First-principles data

When Ge₃N₈Si₃ (No. 5) is calculated with PET-OMat-S (machine-learned potential), the frequency of the lowest Γ-point optical mode (negative values denote imaginary frequencies) is 179.8 cm⁻¹.
When SnF₂ (tin(II) fluoride) (No. 92) (relaxed from P41212) is calculated with HSE06@PBE, the theoretical bandgap energy is 4.15 eV.
We ran RPBE on CdSe (cadmium(II) selenide) (No. 225) and found that its enthalpy of formation is -0.43 eV/atom. In the lab, CdSe (wurtzite, P63mc) shows a formation enthalpy of -34.6 kcal/mol (298 K).
When C₂SiW (No. 6) is calculated with DFT (PBEsol), the electronic density of states near the Fermi level (within about 0.4 eV) is 0.361 states/eV per atom.